Task: estimate the DFT (r2SCAN) result for SiPb in I-4m2.
Answer: formation enthalpy 0.60 eV atom⁻¹

Q: What does DFT (PBE) give for Mn2Fe2PtNi5 in P4mm?
A: The formation enthalpy is -0.03 eV atom⁻¹.